amorphous In-Ga-Zn oxide (In:Ga:Zn = 5:1:6), Zn atom (bonded to 4 O; 3.56 Å from the defect) at an O vacancy holding two H (charge 0; as two H on metals; the missing O was bonded to 2 In and 1 Ga; nearest metals Ga at 1.8 Å, In at 2.1 Å, Zn at 3.0 Å, In at 3.2 Å and Zn at 3.4 Å) by LAK on r2SCAN geometries (remark: such values missed their lab check; a learned potential made the glass; includes a lasting rearrangement of the glass) -> C_Q(⁶⁷Zn) 18.0 MHz